Within CCSD(T)//ωB97X-D3(BJ), dissociative ionization of gas-phase CrF3 by electron impact to give CrF2⁺ + F + 2e⁻ (remark: not checked against measurements) is found to have a thermodynamic energy threshold E_thr at 0 K of 14.52 eV.